Computed values

| Compound | Case | Method | Remark | Result |
|---|---|---|---|---|
| AlBrI3 adsorbed on Al-terminated D023-ZrAl3(110) | - | rev-vdW-DF2 | some starts fell apart, so it may be short-lived | nearest-neighbour I_ads–Al_surf distance 2.89 Å; d_Al–Br of the adsorbed species 2.27 Å; length of the longest Al-I bond within the adsorbed species 2.62 Å |
| alpha-GaN | (Sc$_{Ga}$ + Li$_{Ga}$) complex, charge 0, spin 1, about Cs symmetry, nucleus: Ga with 4 N at 1.89 to 1.97 Å, 3.29 Å from the atom with the most spin, mean of 2 alike | HSE06 | the isotropic part lacks core polarization | isotropic hf interaction constant a of ⁶⁹Ga -8.36 MHz; ⁶⁹Ga anisotropic hyperfine parameter b (A∥ = a + 2b) 0.37 MHz |